Calculated properties

r2SCAN+rVV10 predicts that LaIrIn2Te (P4/mmm) has a modulus of rigidity (G) of 35.2 GPa, a Young's modulus of 91.3 GPa, a Poisson ratio of 0.30, a calculated density of 7.97 g/cc, a bulk modulus −V(∂P/∂V) of 74.6 GPa and an elastic anisotropy index Aᵁ of 2.1.

r2SCAN meta-GGA predicts that Ca2Mg3Pt2Ga (Cm) has a modulus of rigidity (G) of 26.8 GPa, a Young's modulus of 69.2 GPa, a Poisson ratio of 0.29, a calculated density of 5.86 g/cc, a bulk modulus −V(∂P/∂V) of 54.0 GPa and an elastic anisotropy index Aᵁ of 0.65.

r2SCAN meta-GGA predicts that TbFe2B2 (I4/mmm) has a modulus of rigidity (G) of 67.2 GPa, a Young's modulus of 173 GPa, a Poisson ratio of 0.29, a calculated density of 8.03 g/cc, a bulk modulus −V(∂P/∂V) of 135 GPa and an elastic anisotropy index Aᵁ of 5.2.

r2SCAN meta-GGA gives Mg3RhIn3 (P63/mmc) a modulus of rigidity (G) of 24.7 GPa, a Young's modulus of 64.1 GPa, a Poisson ratio of 0.30, a calculated density of 5.95 g/cc, a bulk modulus −V(∂P/∂V) of 51.4 GPa and an elastic anisotropy index Aᵁ of 0.21.

r2SCAN+U predicts that LaCrO4 (P21/c) has a modulus of rigidity (G) of 43.6 GPa, a Young's modulus of 115 GPa, a Poisson ratio of 0.32, a calculated density of 5.14 g/cc, a bulk modulus −V(∂P/∂V) of 105 GPa and an elastic anisotropy index Aᵁ of 0.88.

r2SCAN meta-GGA gives Mg5Rh6Sb (Immm) a modulus of rigidity (G) of 80.8 GPa, a Young's modulus of 203 GPa, a Poisson ratio of 0.26, a calculated density of 7.95 g/cc, a bulk modulus −V(∂P/∂V) of 140 GPa and an elastic anisotropy index Aᵁ of 0.10.

r2SCAN meta-GGA predicts that CsLiFeS2 (Cmme) has a modulus of rigidity (G) of 20.3 GPa, a Young's modulus of 50.0 GPa, a Poisson ratio of 0.23, a calculated density of 3.69 g/cc, a bulk modulus −V(∂P/∂V) of 30.8 GPa and an elastic anisotropy index Aᵁ of 0.20.

r2SCAN meta-GGA predicts that Zr5NbZn4 (P4/mmm) has a modulus of rigidity (G) of 38.5 GPa, a Young's modulus of 104 GPa, a Poisson ratio of 0.35, a calculated density of 7.14 g/cc, a bulk modulus −V(∂P/∂V) of 112 GPa and an elastic anisotropy index Aᵁ of 3.0.

r2SCAN meta-GGA predicts that Y3Pt4In2 (C2/m) has a modulus of rigidity (G) of 33.5 GPa, a Young's modulus of 91.1 GPa, a Poisson ratio of 0.36, a calculated density of 10.9 g/cc, a bulk modulus −V(∂P/∂V) of 102 GPa and an elastic anisotropy index Aᵁ of 0.72.

r2SCAN meta-GGA gives La4Cu6MnS10 (P-1) a modulus of rigidity (G) of 37.5 GPa, a Young's modulus of 97.2 GPa, a Poisson ratio of 0.30, a calculated density of 5.36 g/cc, a bulk modulus −V(∂P/∂V) of 78.0 GPa and an elastic anisotropy index Aᵁ of 0.38.

r2SCAN meta-GGA gives Mn7Pd9 (I4/mmm) a modulus of rigidity (G) of 67.3 GPa, a Young's modulus of 175 GPa, a Poisson ratio of 0.30, a calculated density of 9.43 g/cc, a bulk modulus −V(∂P/∂V) of 145 GPa and an elastic anisotropy index Aᵁ of 0.96.

r2SCAN meta-GGA predicts that Sc4PtCu3 (R-3m) has a modulus of rigidity (G) of 44.2 GPa, a Young's modulus of 117 GPa, a Poisson ratio of 0.32, a calculated density of 6.86 g/cc, a bulk modulus −V(∂P/∂V) of 108 GPa and an elastic anisotropy index Aᵁ of 0.16.